Calculated properties

According to DFT-PBEsol, the point defect B_i⁰ in W2IrPt (space group P4/mmm, #123) (36-site supercell) has a density of states within about 0.4 eV of the Fermi level of 0.632 states/eV per atom.
At the DFT (r2SCAN) level, La4Rh3 (space group I-43d, #220) (remark: doubtful: the average over energy may be far from the value at the Fermi level itself, and can even change the other way) shows a density of states within about 0.4 eV of the Fermi level of 0.554 states/eV per atom.
According to DFT (r2SCAN), indium bismuthide (space group P4/nmm, #129) (remark: doubtful: it relaxed to a cell whose proportions differ from the given one's by over 8%) has a density of states within about 0.4 eV of the Fermi level of 0.317 states/eV per atom.
At the HISS level, the point defect Sb_Ge (site 1 of 5) in Sn3Si5C3Ge5 (space group Pm, #6) (substitution level 1/10) shows a density of states within about 0.4 eV of the Fermi level of 0.107 states/eV per atom.
According to vdW-DF-C09, the point defect Ti_Zr in ZrNb3C3 (space group R3m, #160) (substitution level 1/4) has a density of states within about 0.4 eV of the Fermi level of 0.565 states/eV per atom.
At the HISS level, the point defect Zn_Rh⁰ in MgY3Ir2RhZn2 (space group Amm2, #38) (36-site supercell) shows a density of states within about 0.4 eV of the Fermi level of 0.435 states/eV per atom.
At the hybrid DFT (HSE06) level, the point defect V_Sr⁰ in ordered Sr0.5Ca1.5Zn (space group P4mm, #99) (24-site supercell) shows a density of states within about 0.4 eV of the Fermi level of 0.723 states/eV per atom.
According to SCAN+rVV10, the point defect V_Pd⁰ (site 2 of 3) in Ba2Pd4InSn3 (space group P-4m2, #115) (30-site supercell) has a density of states within about 0.4 eV of the Fermi level of 0.565 states/eV per atom.
At the DFT (r2SCAN) level, Pd4Co3CuO8 (space group R-3m, #166) shows a density of states within about 0.4 eV of the Fermi level of 0.279 states/eV per atom, a spin polarisation near the Fermi level of -41.73 % and a largest spin moment on one atom of 0.810 μB.
According to hybrid DFT (HSE06), the point defect S_P in BaPdP (space group P2_13, #198) (substitution level 1/16) has a density of states within about 0.4 eV of the Fermi level of 0.335 states/eV per atom.
At the DFT-PBEsol level, the point defect V_Co⁰ (site 1 of 3) in Ru2RhCo3Al6 (space group Pm, #6) (36-site supercell) shows a density of states within about 0.4 eV of the Fermi level of 0.463 states/eV per atom.
At the DFT-PBEsol level, the point defect V_Ga⁰ (12-fold site) in ZrFeGa5 (space group P4/mmm, #123) (28-site supercell) shows a density of states within about 0.4 eV of the Fermi level of 0.431 states/eV per atom.
At the DFT-PBEsol level, the point defect V_La⁰ in LaAg3In2 (space group P6_3/mmc, #194) (36-site supercell) (remark: doubtful) shows a density of states within about 0.4 eV of the Fermi level of 0.457 states/eV per atom.
According to HSEsol, Hf substituting for V in B2 VRu (space group Pm-3m) (1 in 16) has a density of states within about 0.4 eV of the Fermi level of 1.072 states/eV per atom.
At the DFT (r2SCAN) level, the point defect Au_Ni in FeNiZn2 (space group P4/mmm, #123) (substitution level 1/8) shows a density of states within about 0.4 eV of the Fermi level of 0.482 states/eV per atom, a spin polarisation near the Fermi level of -37.02 %, a net spin moment of the cell of 19.99 μB and a largest spin moment on one atom of 2.842 μB.
According to DFT (r2SCAN), the point defect V_Ge⁰ (site 6 of 8) in Sn5Ge8Si (space group Cm, #8) (42-site supercell) has a density of states within about 0.4 eV of the Fermi level of 0.168 states/eV per atom.
At the r2SCAN+SOC level, a neutral Ta vacancy in TaPtS2Se2 (space group P3m1) (24-atom cell) shows a density of states within about 0.4 eV of the Fermi level of 0.278 states/eV per atom.
According to DFT (LDA), Mg3ScZn8 (space group P3m1) has a density of states within about 0.4 eV of the Fermi level of 0.368 states/eV per atom.
At the DFT-PBEsol level, Zr4Ni8AlGaSb2 (space group C2/m, #12) shows a density of states within about 0.4 eV of the Fermi level of 0.559 states/eV per atom, a shear modulus (Hill average) of 73.33 GPa, a Young's modulus (Hill average) of 191.6 GPa, a highest zone-centre vibration of the computed cell of 342.4 cm⁻¹, an energy of mixing from Zr2Ni4GaSb and Zr2Ni4AlSb in the P-3m1 structure of -0.235 meV/atom and a Poisson's ratio (Hill average) of 0.306.
According to SCAN+rVV10, Sr2Rh4GeSb3 (space group P-4m2, #115) has a density of states within about 0.4 eV of the Fermi level of 0.587 states/eV per atom.
According to HSE12s, the point defect P_C (site 3 of 7) in Hf2Ta3V2C7 (space group R3m, #160) (x_P = 4.76%) has a density of states within about 0.4 eV of the Fermi level of 0.238 states/eV per atom.
According to optB88-vdW, the point defect Pt_Ga⁰ in Mg4Pt2GaSi (space group P-6m2, #187) (32-site supercell) (remark: doubtful) has a density of states within about 0.4 eV of the Fermi level of 0.268 states/eV per atom.
At the DFT (r2SCAN) level, La8Ge5Bi (space group I-4) shows a density of states within about 0.4 eV of the Fermi level of 0.598 states/eV per atom.
According to HISS, the point defect C_N in Sc3N2 (space group P-3m1, #164) (substitution level 1/14) has a density of states within about 0.4 eV of the Fermi level of 0.284 states/eV per atom.
At the DFT (r2SCAN) level, NbWMo14 (space group P4/mmm) shows a density of states within about 0.4 eV of the Fermi level of 0.547 states/eV per atom.
According to DFT (r2SCAN), the point defect Mo_Hf in ordered Hf0.5Zr0.5V2 (space group F-43m, #216) (substitution level 1/4) has a density of states within about 0.4 eV of the Fermi level of 1.645 states/eV per atom.
According to rVV10, Pt5Se8Te2 (space group P-1) has a density of states within about 0.4 eV of the Fermi level of 0.341 states/eV per atom.
According to DFT (LDA), Co4GaSe8 (space group I-4m2, #119) has a density of states within about 0.4 eV of the Fermi level of 0.648 states/eV per atom.
According to DFT-PBEsol, IrCo5Ni (space group I4mm) has a density of states within about 0.4 eV of the Fermi level of 1.255 states/eV per atom, a spin polarisation near the Fermi level of -40.11 % and a largest spin moment on one atom of 1.734 μB.
According to DFT-PBEsol, the point defect Ag_Pd⁰ in Sr5Pd2Ag (space group Fmmm, #69) (32-site supercell) (remark: doubtful: it relaxed to a cell whose proportions differ from the given one's by over 8%) has a density of states within about 0.4 eV of the Fermi level of 0.621 states/eV per atom.
According to hybrid DFT (HSE06), Ca2Pd3Ga (space group R-3m) has a density of states within about 0.4 eV of the Fermi level of 0.320 states/eV per atom, a shear modulus (Hill average) of 34.91 GPa, a Young's modulus (Hill average) of 92.41 GPa, an elastic constant C11 of 145.9 GPa, an elastic constant C12 of 49.58 GPa and an elastic constant C13 of 57.33 GPa.
At the r2SCAN+rVV10 level, the point defect Vac_V⁰ (site 1 of 2) in V4Mo5 (space group C2/m, #12) (36-site supercell) shows a density of states within about 0.4 eV of the Fermi level of 0.731 states/eV per atom.